Calculated properties

According to r2SCAN+rVV10, the (001) facet of Y₄InS₂ (space group Cmcm, no. 63) (top layer half a layer of YIn, then Y) has an outer atoms move out from slab middle (Y) of -0.05 Å and an outer atoms move out from slab middle (In) of -0.31 Å.

At the r2SCAN with HSE06 band edges level, a Sn_In center in double perovskite Ba₂InNbO₆ (in the growth that favours it most) shows a formation energy with Fermi level at valence band top (charge +1) of -3.46 eV and a formation energy with Fermi level at valence band top (charge -1) of 5.75 eV.

According to r2SCAN meta-GGA, the (110) surface of L12 Cu3Au (space group Pm-3m) (ending in half a plane of Cu over CuAu) has a tensile surface stress averaged over directions of 1.8 N/m.

According to r2SCAN meta-GGA, the (100) surface of Cu2SiS3 (space group Cmc21) (ending in CuS over SiS) has a tensile surface stress averaged over directions of -0.2 N/m.

According to r2SCAN with HSE06 band edges, F on Se's site in Cu2GeSe3 (space group Cc) (site 4a at 0.38 0.08 0.13, in the growth that favours it most) (remark: further charges may be stable) has a formation energy with Fermi level at valence band top (charge -1) of 1.92 eV.

At the r2SCAN meta-GGA level, the (110) facet of Ti₅Si₃ (space group I4/mcm, no. 140) (top layer Si, then Ti₄Si₂) shows a work function of 4.55 eV. Experimentally, Ti5Si3 (P63/mcm) has a work function of 3.71 eV.

According to r2SCAN with HSE06 band edges, a Vac_Se center in Ag₂ZnGeSe₄ (space group I-4, no. 82) (remark: further charges may be stable) has a unpaired electrons (charge +2) of 0.00, a unpaired electrons (charge +1) of 1 and a unpaired electrons (charge 0) of 0.00.

At the HSE06 hybrid DFT level, a Ge_Zn center in ZnInGaO₄ (space group R3m, no. 160) (remark: further charges may be stable) shows a transition level above valence band (+2/+1) of 2.92 eV, a transition level below conduction band (+2/+1) of 0.11 eV, a transition level above valence band (+1/0) of 3.00 eV and a transition level below conduction band (+1/0) of 0.03 eV.

At the r2SCAN meta-GGA level, the (111) facet of Heusler MgNi₂In (space group Fm-3m, no. 225) (top layer half a layer of Mg, then Ni) shows a work function of 3.57 eV.

According to HSE06 hybrid DFT, a Taᵢ center in TaVO₅ (space group P2₁/c, no. 14) has a transition level above valence band (+5/+4) of 2.64 eV and a transition level below conduction band (+5/+4) of 0.97 eV.

According to r2SCAN meta-GGA, the (11-20) facet of Ba₇Sn(BO₃)₆ (space group R-3, no. 148) (top layer half a layer of Ba₂O₂, then Ba) has a filled surface states above valence top of 0.17 eV and a tensile surface stress averaged over directions of 0.7 N/m.

At the r2SCAN+rVV10 with HSE06 band edges level, a Vac_Te center in Ag₂Al₂Te₃Se (space group C2, no. 5) (site 2a at 0 0.71 0) shows an emission width at 300 K (hole capture at charge -1) of 0.23 eV.

At the r2SCAN with HSE06 band edges level, an Al_Zr center in tetragonal perovskite SrZrO₃ (remark: The perfect crystal gains by a distortion that a defect or a carrier set off in another calculation, so it is probably unstable at 0 K, and these numbers are for the undistorted form) shows a zero phonon line (electron capture at charge 0) of 4.02 eV, a relaxation energy (electron capture at charge 0) of 1.22 eV, a mean phonon energy (electron capture at charge 0) of 55 meV, a lower bound on the Huang Rhys factor (electron capture at charge 0) of 22.2, a classical barrier to nonradiative capture (electron capture at charge 0) of 1.60 eV and an emission peak if radiative (electron capture at charge 0) of 2.80 eV.

At the r2SCAN+rVV10 level, the (101) surface of Bi2In4S9 (space group P21/m) (ending in Bi over S) shows a surface energy of 0.40 J/m².

At the r2SCAN meta-GGA level, a self-trapped hole polaron in alpha-AgGaO₂ (remark: no self-trapped carrier was found) shows a trapping energy of 0.00 eV.

According to r2SCAN meta-GGA, the (100) facet of Cr (space group Pm-3n, no. 223) (top layer half a layer of Cr, then 3 Cr) has an outer atoms move out from slab middle (Cr) of -0.17 Å.

According to r2SCAN meta-GGA, the (10-1) facet of HfZr₅C₆ (space group C2/m, no. 12) (top layer HfZr₅C₆, then HfZr₅C₆) has a surface energy of 1.74 J/m².

According to HSE06 hybrid DFT, K_Sn–Hᵢ in alpha-SnO (remark: shallow levels aren't counted) has an only stable charge of 0 e.

At the r2SCAN with HSE06 band edges level, a Sn_Zn center in ZnSn₂O₅ (space group Cmcm, no. 63) (remark: further charges may be stable) shows a transition level above valence band (+2/+1) of 2.65 eV, a transition level below conduction band (+2/+1) of 0.09 eV, a transition level above valence band (+1/0) of 2.72 eV and a transition level below conduction band (+1/0) of 0.02 eV.

At the r2SCAN meta-GGA level, the (001) facet of Pd₅Te (space group C2/m, no. 12) (top layer half a layer of Te, then Pd) shows a tensile surface stress averaged over directions of 2.4 N/m.

At the r2SCAN+U level, the (001) facet of Ca₂CrHfO₆ (space group P2₁/c, no. 14) (top layer 2 O, then CrHf and, on the other side, top layer O, then 2 Ca) shows a mean surface energy of 1.30 J/m², a filled surface states above valence top of 0.31 eV and a mean tensile surface stress averaged over directions of 1.2 N/m.

According to r2SCAN with HSE06 band edges, a Tb-for-Ge substitution in α-PbO2-type GeO2 (remark: further charges may be stable) has a zero phonon line (electron capture at charge 0) of 2.66 eV, a relaxation energy (electron capture at charge 0) of 1.22 eV, a mean phonon energy (electron capture at charge 0) of 63 meV, a lower bound on the Huang Rhys factor (electron capture at charge 0) of 19.3, a classical barrier to nonradiative capture (electron capture at charge 0) of 0.42 eV and an emission peak if radiative (electron capture at charge 0) of 1.44 eV.

According to r2SCAN+U, the (121) facet of orthorhombic DyFeO₃ (top layer O, then 2 O, O and O) has an outer atoms move out from slab middle (O) of -0.13 Å.

According to HSE06 hybrid DFT, a random substitutional alloy of PdSe₀.₅S₁.₅ (space group Pbca, no. 61) has a calculated band gap of 0.85 eV.

According to r2SCAN meta-GGA, the (101) facet of ThCr2Si2-type SrCo₂P₂ (top layer half a layer of Sr, then Co) has a tensile surface stress averaged over directions of 0.2 N/m.

According to r2SCAN meta-GGA, the (001) facet of RuSb (space group Pnma, no. 62) (top layer Sb, then Ru) has a surface energy of 1.48 J/m².

According to r2SCAN with HSE06 band edges, a N_O center in ZnInAlO₄ (space group Cmcm, no. 63) (site 8g at 0.24 0.51 0.25) has a zero phonon line (electron capture at charge 0) of 1.87 eV, a relaxation energy (electron capture at charge 0) of 0.98 eV, a mean phonon energy (electron capture at charge 0) of 58 meV, a lower bound on the Huang Rhys factor (electron capture at charge 0) of 16.9, a classical barrier to nonradiative capture (electron capture at charge 0) of 0.20 eV and an emission peak if radiative (electron capture at charge 0) of 0.88 eV.

According to r2SCAN+rVV10, the (110) surface of HgCd3Se4 (space group P-43m) (ending in Cd2Se2 over HgCdSe2, from the bulk band edges) has an electron affinity of 5.25 eV.

According to HSE06 hybrid DFT, the (10-10) facet of Er(OH)₃ (space group P6₃/m, no. 176) (top layer O, then 2 H, from the bulk band edges) (remark: 4f levels left out) has an electron affinity of 1.07 eV.

At the r2SCAN meta-GGA level, a dilute Cu solute in CoGa3 (space group P42/mnm) (remark: it replaces Ga) shows a heat of solution at saturation of 0.21 eV and a change of volume of -2.2 Å³ per solute atom.

According to r2SCAN+rVV10, the (100) facet of Sn₅TeSe₄ (space group I4, no. 79) (top layer Se, then Sn, from the bulk band edges) has an electron affinity of 3.96 eV.

At the r2SCAN with HSE06 band edges level, a Vac_Ga center in GaAl₃N₄ (space group P-43m, no. 215) (in the growth that favours it most) shows a formation energy with Fermi level in mid gap of 7.46 eV.